DFT results

the gas-phase dissociation ZrEt4 → ZrEt3 + C2H5
functional: ωB97M-V//ωB97X-D3(BJ)
remark: not checked against measurements
bond dissociation energy at 0 K: 2.99 eV

the reaction Mo(PF3)5* → Mo(PF3)4* + PF3* on Si-terminated Mo3Si(110)
functional: optB88-vdW//rev-vdW-DF2
remark: this method puts whole depositions too far uphill; a ligand is bound by another atom than usual
energy change of the surface reaction, each species adsorbed on its own: -1.62 eV